Computed values

PBE0 run on Ba4Bi3F17 (barium bismuth fluoride) (space group R-3) finished: calculated band gap = 7.33 eV
GGA-PBE run on stannite-type silver zinc tin sulfide finished: density = 4.65 g/cm^3, energy relative to competing phases = 6 meV per atom, crystal binding energy relative to isolated atoms = 3.08 eV atom⁻¹ [observed: Ag2ZnSnS4 (pirquitasite, I-4): density 4.822 g/cm³ (calculated from X-ray cell, X-ray diffraction)]
r2SCAN meta-GGA run on NaAu3 (space group R-3m) finished: shear modulus = 28 GPa, modulus of elasticity in tension = 77 GPa
r2SCAN meta-GGA run on Ag2AuIn4Sn2 (space group P-3m1) finished: formation energy from the elements = -0.09 eV atom⁻¹
HSE06 hybrid DFT run on PbGa2Br8 (lead gallium bromide) (space group C2/m) finished: calculated band gap = 4.02 eV
r2SCAN meta-GGA run on KRu2As2 (potassium ruthenium arsenide) (space group I4/mmm) finished: calculated band gap = 0.00 eV
r2SCAN meta-GGA run on TiMo2C2 (titanium molybdenum carbide) (space group Pbcn) finished: magnetic moment per atom = 0.00 μB/atom
HSEsol run on Ba2SiSe4 (space group P21/m) finished: calculated minimum direct band gap = 3.23 eV, density = 4.97 g/cm^3, energy relative to competing phases = -83 meV per atom [observed: density 4.9 g/cm³ (monoclinic, calculated from X-ray cell)]
r2SCAN+rVV10 run on As (arsenic) (space group P-3m1) finished: formation energy from the elements = 0.21 eV atom⁻¹ [observed: As (yellow): formation enthalpy 14.6 kJ/mol (relative to gray arsenic)]
RPBE against the same structure run on FeLiSi2O6 (space group P21), compare: structure finished: RPBE energy above the lower-energy polymorph in the attempt's report = 57 meV per atom
GGA-PBE run on Ti2CO (space group P4/mmm), non-spin-polarized finished: shear modulus = 160 GPa, modulus of elasticity in tension = 394 GPa
evGW0 run on CsNaPdH2 (cesium sodium palladium hydride) (space group Cmcm) finished: calculated band gap = 1.20 eV